With LDA, we obtain for AuInGeSe2S2 (space group C2, #5) (-1.6% uniaxial strain along [100]) (remark: doubtful) a direction-averaged hole mass m_h (harmonic mean) of 0.236 m_0.

With MACE-MPA-0 (machine-learned potential), we obtain for Ni5Au2Sb (space group I4/mmm, #139) a bulk modulus B of 158 GPa.

With MACE-MPA-0 (machine-learned potential), we obtain for LaAlHfO5 (space group C2/c, #15) a bulk modulus B of 130 GPa.

With MACE-MPA-0 (machine-learned potential), we obtain for Mn2Co3In (space group P-3m1, #164) an enthalpy of formation of 0.03 eV/atom.

With HSE06+BSE, we obtain for MgCdSe2 (space group Amm2, #38) (+0.5% biaxial strain in the (100) plane) a median energy of optical transitions of 5.148 eV.

With HSE06, we obtain for In3LaAs2 (space group P-3m1) a computed VBM–CBM gap of 0.00 eV.

Calculations on Ta3Ni (space group Pm-3n, #223) with HSE06 yield a lowest q = 0 optical phonon frequency ν_opt (minus sign if imaginary) of 89.47 1/cm.

Calculations on In8As7Sb (space group I-42m, #121) with SOGGA yield an enthalpy of formation of -0.13 eV/atom.

With PET-OMat-S (machine-learned potential), we obtain for Cu5GaAl4 (space group P4/mmm, #123) a lowest q = 0 optical phonon frequency ν_opt (minus sign if imaginary) of 66.09 1/cm.

With LDA, we obtain for C4H5N3Se5 (space group P-1, #2) (remark: doubtful: it includes the strain energy of another functional's geometry) an enthalpy of formation of 0.09 eV/atom.

With MACE-MPA-0 (machine-learned potential), we obtain for Ni2Pd4Ge3 (space group Amm2, #38) (+2% biaxial strain in the (001) plane) an average volume per atom of 14.7 Å³/atom.

Calculations on La3NiO (space group Pm-3m, #221) with r²SCAN yield a density of states N(E) averaged over approximately E_F ± 0.2 eV of 1.277 states/eV per atom.

Calculations on Y2ZrN3 (space group P-3m1, #164) with r²SCAN yield an a-axis lattice constant of 3.367 angstrom, a cell length c of 8.323 angstrom, a theoretical density of 6.321 g/cm3 and a mean nearest-neighbour (NN) spacing of 2.359 angstrom.

Calculations on Mo2CrMn (space group Fm-3m, #225) with MACE-MPA-0 (machine-learned potential) (remark: without LO-TO splitting) yield a highest phonon wavenumber at q = 0 (without LO–TO splitting) of 235 1/cm.

With HSE06, we obtain for Cu2In5GaP4S4 (space group I-42m, #121) a computed VBM–CBM gap of 1.25 eV.

Calculations on trigonal silver fulminate (AgNCO) with B3LYP yield a computed VBM–CBM gap of 4.63 eV.

With r²SCAN, we obtain for Nb3Mo3GaGe (space group R3, #146) (on the lattice of Nb3Mo3SnGe) a density of states N(E) averaged over approximately E_F ± 0.2 eV of 0.609 states/eV per atom, an isotropic shear modulus μ (Hill approximation) of 92.45 GPa, a Young's modulus (Voigt–Reuss–Hill average) of 236.0 GPa, a single-crystal elastic constant C11 of 296.1 GPa, a single-crystal elastic constant C12 of 112.4 GPa and a single-crystal elastic constant C13 of 121.3 GPa.

With PET-MAD-S 1.6 (machine-learned potential), we obtain for CuGaSeS (space group P-4) (remark: without LO-TO splitting) a highest phonon wavenumber at q = 0 (without LO–TO splitting) of 338 1/cm.

With PBEsol, we obtain for Rb2Cd2AsBi (space group P4mm) a lowest q = 0 optical phonon frequency ν_opt (minus sign if imaginary) of 35.64 1/cm.

Calculations on PbHgZnTe3 (space group I4mm, #107) (at 4 GPa) with PBEsol yield a density of states N(E) averaged over approximately E_F ± 0.2 eV of 0.434 states/eV per atom.

Calculations on BaTa4C6 (space group P4/mmm) with SevenNet-0 (machine-learned potential) yield an average volume per atom of 14.9 Å³/atom.

Calculations on EuZnGa2 (space group Cmcm, #63) with PBEsol yield a theoretical density of 7.735 g/cm3, a mean nearest-neighbour (NN) spacing of 2.724 angstrom, an a-axis lattice constant of 4.508 angstrom, a lattice parameter b of 10.33 angstrom, a cell length c of 6.579 angstrom and an average of the 17 shortest interatomic distances from the Eu site of 3.299 angstrom.

Calculations on EuAgTeF (space group P4/nmm, #129) (+3% uniaxial strain along [110]) with r2SCANh yield a highest spin moment of any atom of 6.619 μB.

With r²SCAN, we obtain for Au3Ag2Zn (space group Cmmm, #65) (-1.5% uniaxial strain along [100], other dimensions held) a mean nearest-neighbour (NN) spacing of 2.790 angstrom, a smallest first-neighbour distance of silver of 2.799 angstrom and a longest Ag bond length in the first coordination shell of 2.982 angstrom.

Calculations on MgZrCo2 (space group Fm-3m, #225) with PBEsol+DMFT yield a max. long-lived d moment (PM state) of 0.137 μB, a maximum short-time (τ = 0) d-shell moment of 1.390 μB and a quasiparticle mass enhancement of 1.379.

With LDA, we obtain for MgMn2HgSTe3 (space group Pm, #6) (remark: not the ground state) a density of states N(E) averaged over approximately E_F ± 0.2 eV of 0.086 states/eV per atom, a spin polarisation in the vicinity of the Fermi level of 35.55 % and a highest spin moment of any atom of 4.598 μB.

With LDA, we obtain for an ultrathin sheet of Mo2S2SeTe (remark: doubtful) a conduction band minimum below the vacuum level of 4.47 eV.

With r²SCAN, we obtain for Nb4Ge4BiSb3 (space group I4mm, #107) an enthalpy of formation of -0.31 eV/atom.

With Stillinger-Weber (force field), we obtain for CdHg7S6Se2 (space group P3m1, #156) a single-crystal elastic constant C44 of 21.74 GPa, a Hill-averaged Poisson ratio of 0.329, a speed of sound (longitudinal, polycrystalline) of 3.565 km s⁻¹, a transverse acoustic velocity v_T in polycrystalline form of 1.801 km s⁻¹ and a θ_D^el of 203.4 K.

With PBEsol, we obtain for V4W4Sn (space group Imm2) (at 4 GPa) a density of states N(E) averaged over approximately E_F ± 0.2 eV of 0.942 states/eV per atom.

Experimentally, unstrained MgO (magnesia, Fm-3m) has a band gap of 7.8 eV. With HSE06, we obtain for magnesium monoxide (MgO) (space group P3m1, #156) (on the lattice of ZnO) a computed E_g (direct) of 5.264 eV and a median energy of optical transitions of 11.30 eV.

Calculations on C3H5As3O8 (space group Cmc2_1, #36) with rVV10 (remark: doubtful) yield an effective mass of electrons of 1.11 m_0.